Computed values

Calculations on AgCu2PTe4 (I-42m) with SCAN+rVV10 yield a calculated band-gap energy of 0.0 eV.

With HSE, we obtain for PbSnSSe (R3m) a calculated E_g (direct) of 0.413 eV.

Calculations on YGaAl2N4 (Pmm2) (+1.2% uniaxial strain along [010]) with GGA-PBEsol yield a lowest q = 0 optical phonon frequency ν_opt (minus sign if imaginary) of 130.2 cm-1, an average ε_∞ of 5.992 and an orientationally averaged refractive index in the long-wavelength limit of 2.448.

Calculations on Ta2Mo4CrWN4 (I4mm) with GGA-PBEsol yield a heat of formation of -0.6 eV per atom.

Calculations on TiRh4Zn2Al (P4/mmm) with HSE yield a calculated band-gap energy of 0.0 eV.

With r²SCAN, we obtain for LiCuIn2Te2Se2 (Fmm2) a heat of formation of -0.7 eV per atom.

Calculations on ordered Cd0.5Hg0.5S0.5Te0.5 (Pmm2) with GGA-PBEsol yield a bulk modulus B of 49 GPa.

Calculations on Sr3Fe2PbO9 (P-3m1) with DFT-LDA yield a near-Fermi-level density of states (DOS, window half-width ≈ 0.4 eV) of 0.334 states/eV per atom, a spin polarisation of the electronic states near the Fermi level of -41.39 % and a maximum site-projected spin moment of 2.536 Bohr magnetons.

Calculations on Rb2KTlCl4 (P2/m) (on the lattice of Rb2KTlBr4) with HSE yield a calculated band-gap energy of 5.1 eV.

With GGA-PBEsol, we obtain for CaB2SiO6 (R-3) (+1% biaxial strain in the (11-20) plane) a volume of 10 Å^3/atom.

Calculations on ordered SnS0.2Se0.6Te0.2 (R3m) with r²SCAN yield a unit cell dimension a of 4.262 Å, a c of 53.84 Å, a volumetric mass density of 5.825 g/cm^3 and an average nearest-neighbor distance of 2.894 Å.

Calculations on AlPt2In (Cmcm) (on the lattice of MgPt2In) with mBEEF yield a calculated band-gap energy of 0.0 eV.

With PBEsol+DMFT, we obtain for L10 VPt (-1% biaxial strain in the (001) plane) a largest paramagnetic-state d-shell local moment at long times of 0.314 Bohr magnetons, a maximum instantaneous local moment of a d shell of 1.928 Bohr magnetons and a quasiparticle mass renormalization of 1.373.

With HISS, we obtain for TaRuPtNi (Pmmm) a near-Fermi-level density of states (DOS, window half-width ≈ 0.2 eV) of 0.561 states/eV per atom and a Fermi-surface average of v_F of 3.748 10⁵ m/s.

Calculations on Ru2AuAl3 (Cmmm) with GGA-PBEsol (remark: without LO-TO splitting) yield a highest Γ-point phonon frequency of 344 cm-1.

With r²SCAN, we obtain for GaAsSSe3 (P1) (remark: without LO-TO splitting) a highest Γ-point phonon frequency of 381 cm-1.

With GGA-PBEsol, we obtain for RhPd (P-6m2) (on the lattice of PtPd) an average nearest-neighbor distance of 2.720 Å and an average nearest-neighbor distance at the 12-coordinate Rh site of 2.759 Å.

Calculations on ordered Ga0.75Al0.25As0.5P0.5 (Pmm2) with optB88-vdW yield a volume of 22 Å^3/atom.

With rev-vdW-DF2, we obtain for WPtAg (P4/nmm) (remark: doubtful: it includes the strain energy of another functional's geometry) a heat of formation of -0.1 eV per atom.

With HISS, we obtain for SrCaOTe (P6_3mc) a c13 of 32.20 GPa, a c33 of 79.34 GPa, a c44 of 25.26 GPa, a Hill-averaged Poisson ratio of 0.306, a polycrystalline longitudinal elastic wave velocity v_l of 4.147 km s⁻¹ and an aggregate shear-wave velocity V_S of 2.191 km s⁻¹.

With DFT-LDA, we obtain for GeBi2SeTe3 (R3m) (+3.6% biaxial strain in the (11-20) plane) a strain energy of 17.69 meV per atom and an avg. in-plane stress (+ = tension) of 2.425 GPa.

With MS-B86bl, we obtain for RbGeSbBr6 (P312) a m_e* of 0.83 m₀.

With MS0, we obtain for Cd2Mg3S3Se2 (R3m) a volume of 25 Å^3/atom.

Calculations on TiAlCo4 (F-43m) with RPA@PBEsol (remark: doubtful: it includes the strain energy of another functional's geometry) yield a heat of formation of -0.2 eV per atom.